First-principles data

| crystal | space group | theory | theoretical VBM–CBM gap [eV] |
|---|---|---|---|
| Ni3Pt4Cu | P4/mmm | LDA+SOC | 0.00 |